Simulation summary

When Pb₈SnSiGe₂ (I4/mmm) is calculated with PET-OMat-S (machine-learned potential), the compression modulus is 39 GPa.